rhombohedral Cu$_{3}$Au$_{3}$Nb$_{2}$Se$_{8}$ (space group R3m, rhombohedral), temperature: 600, bands: hse06, carriers: holes, doping: 19 by AMSET without the carriers' screening of phonons (r2SCAN's bands fitted to HSE06's, with spin-orbit coupling) -> p-type Seebeck coefficient S (10¹⁹ cm⁻³, 600 K, AMSET) 484 μV K⁻¹, AMSET-calculated p-type power factor maximized over carrier concentration at 600 K 33.1 μW/(cm K²), peak thermoelectric power factor (PF) for holes along the most favorable axis calculated with AMSET at 600 K 35.9 μW/(cm K²), thermoelectric power factor (PF) anisotropy ratio, best/worst axis, with hole doping optimized for the best axis (AMSET, T = 600 K) 1.3, figure of merit zT at 600 K and optimal hole doping, using an assumed value of κ$_{l}$ 1.21
Pb4MgSe5 (space group C2/m), temperature: 600, bands: hse06, carriers: holes, doping: 19 by AMSET without the carriers' screening of phonons (r2SCAN's bands fitted to HSE06's, with spin-orbit coupling) -> p-type Seebeck coefficient S (10¹⁹ cm⁻³, 600 K, AMSET) 236 μV K⁻¹, AMSET-calculated p-type power factor maximized over carrier concentration at 600 K 6.2 μW/(cm K²), peak thermoelectric power factor (PF) for holes along the most favorable axis calculated with AMSET at 600 K 16.0 μW/(cm K²), thermoelectric power factor (PF) anisotropy ratio, best/worst axis, with hole doping optimized for the best axis (AMSET, T = 600 K) 6.1, figure of merit zT at 600 K and optimal hole doping, using an assumed value of κ$_{l}$ 0.32